Simulation summary

| crystal | case | theory | remark | result |
|---|---|---|---|---|
| the gas-phase reaction BMe2(CF3) → BMe2 + CF3 | - | a collision-limit estimate on ωB97M(2)//PBE0-D3(BJ) | not checked against measurements | upper limit of log10 k∞ (k∞ in s⁻¹) at 200 °C -29.8; upper limit of log10 k∞ (k∞ in s⁻¹) at 300 °C -21.1; upper limit of log10 k∞ (k∞ in s⁻¹) at 400 °C -15.1 |
| gas-phase reaction Cu(tfac) → Cu + tfac | tfac: trifluoroacetylacetonato | a collision-limit estimate on CCSD(T)//PBE0-D3(BJ) | not checked against measurements; the program warned about an electronic state | upper limit of log10 k∞ (k∞ in s⁻¹) at 200 °C -23.2; upper limit of log10 k∞ (k∞ in s⁻¹) at 300 °C -16.1; upper limit of log10 k∞ (k∞ in s⁻¹) at 400 °C -11.2 |
| gas-phase reaction WMeF5 → WF5 + Me | - | a collision-limit estimate on ωB97M(2)//PBE0-D3(BJ) | not checked against measurements | upper limit of log10 k∞ (k∞ in s⁻¹) at 300 °C 0.3 |
| gas-phase reaction ReMe(CO)5 → ReMe(CO)4 + CO | - | a collision-limit estimate on PBE0-D3(BJ) | not checked against measurements | upper limit of log10 k∞ (k∞ in s⁻¹) at 200 °C 0.3; upper limit of log10 k∞ (k∞ in s⁻¹) at 300 °C 3.4; upper limit of log10 k∞ (k∞ in s⁻¹) at 400 °C 5.6 |
| the gas-phase reaction Pd(PF3)4 → Pd(PF3)3 + PF3 | - | a collision-limit estimate on ωB97M(2)//PBE0-D3(BJ) | not checked against measurements | upper limit of log10 k∞ (k∞ in s⁻¹) at 200 °C 9.8; upper limit of log10 k∞ (k∞ in s⁻¹) at 300 °C 11.6; upper limit of log10 k∞ (k∞ in s⁻¹) at 400 °C 12.8 |
| the gas-phase reaction [AlMeCl2]2 → 2 AlMeCl2 | - | a collision-limit estimate on CCSD(T)//PBE0-D3(BJ) | not checked against measurements | upper limit of log10 k∞ (k∞ in s⁻¹) at 200 °C 5.7; upper limit of log10 k∞ (k∞ in s⁻¹) at 300 °C 8.1; upper limit of log10 k∞ (k∞ in s⁻¹) at 400 °C 9.8 |
| the gas-phase reaction AlH2Me → AlH2 + Me | - | a collision-limit estimate on r2SCAN-D4//PBE0-D3(BJ) | not checked against measurements | upper limit of log10 k∞ (k∞ in s⁻¹) at 200 °C -17.9; upper limit of log10 k∞ (k∞ in s⁻¹) at 300 °C -11.7; upper limit of log10 k∞ (k∞ in s⁻¹) at 400 °C -7.4 |
| gas-phase reaction Ga(CF3)Cl2 → Ga(CF3)Cl + Cl | - | a collision-limit estimate on ωB97M(2)//PBE0-D3(BJ) | not checked against measurements | upper limit of log10 k∞ (k∞ in s⁻¹) at 200 °C -28.3; upper limit of log10 k∞ (k∞ in s⁻¹) at 300 °C -20.3; upper limit of log10 k∞ (k∞ in s⁻¹) at 400 °C -14.8 |
| the gas-phase reaction Hf(nPr)(OMe)3 → Hf(OMe)3 + nPr | - | a collision-limit estimate on r2SCAN-D4//PBE0-D3(BJ) | not checked against measurements | upper limit of log10 k∞ (k∞ in s⁻¹) at 200 °C -10.1; upper limit of log10 k∞ (k∞ in s⁻¹) at 300 °C -4.8; upper limit of log10 k∞ (k∞ in s⁻¹) at 400 °C -1.0 |
| gas-phase reaction W(O)Me4 → W(O)Me3 + Me | - | a collision-limit estimate on ωB97M(2)//PBE0-D3(BJ) | not checked against measurements | upper limit of log10 k∞ (k∞ in s⁻¹) at 200 °C -2.6; upper limit of log10 k∞ (k∞ in s⁻¹) at 300 °C 1.2; upper limit of log10 k∞ (k∞ in s⁻¹) at 400 °C 3.8 |
| gas-phase reaction Rh(Me-amd)3 → Rh(Me-amd)2 + Me-amd | Me-amd: N,N'-dimethylacetamidinato | a collision-limit estimate on PBE0-D3(BJ) | not checked against measurements | upper limit of log10 k∞ (k∞ in s⁻¹) at 300 °C -0.5; upper limit of log10 k∞ (k∞ in s⁻¹) at 400 °C 2.6 |
| gas-phase reaction TiCpCl3 → TiCpCl2 + Cl | - | a collision-limit estimate on CCSD(T)//PBE0-D3(BJ) | not checked against measurements | upper limit of log10 k∞ (k∞ in s⁻¹) at 200 °C -21.9; upper limit of log10 k∞ (k∞ in s⁻¹) at 300 °C -15.2; upper limit of log10 k∞ (k∞ in s⁻¹) at 400 °C -10.4 |